- diamond cubic Si in No. 227, Ge_Si–N_i center, charge 0, spin 1/2, about Cs symmetry, nucleus: Si with 4 Si at 2.36 to 2.45 Å, 5.67 Å from the atom with the most spin: HSE06 hybrid DFT (remark: the isotropic part lacks core polarization) isotropic ²⁹Si hyperfine coupling a -86.8 MHz, axial ²⁹Si hyperfine coupling b (A∥ = a + 2b) -6.36 MHz